Simulation summary

rhombohedral Au1 Pd3 Sb6 Sn2 [R-3, #148] by DFT (r2SCAN) -> lattice constant a 9.306 Å, lattice constant c 11.38 Å, density 8.659 g/cm³, mean distance to the nearest neighbour 2.696 Å
YSc2In2N5 [R3m], +0.75% uniaxial strain along [0001] by DFT (r2SCAN) -> lattice constant a 3.305 Å, lattice constant c 40.04 Å, density 6.291 g/cm³, mean distance to the nearest neighbour 2.308 Å, shortest distance from Sc to its first shell of neighbours 2.271 Å, longest distance from Sc to its first shell of neighbours 2.316 Å
triclinic C10H4N2S2 [P-1, #2], +1% biaxial strain parallel to (010) by HSE06+D3 -> lattice constant a 3.918 Å, lattice constant b 7.438 Å, lattice constant c 8.225 Å, density 1.524 g/cm³, mean distance to the nearest neighbour 1.235 Å, shortest distance from N to its first shell of neighbours 1.158 Å
triclinic C8H6BrN3O2 [P-1, #2], -1.2% biaxial strain parallel to (001) by r2SCAN+D3(BJ) -> lattice constant a 4.637 Å, lattice constant b 9.395 Å, lattice constant c 9.800 Å, density 2.020 g/cm³, mean distance to the nearest neighbour 1.216 Å, shortest distance from Br to its first shell of neighbours 1.895 Å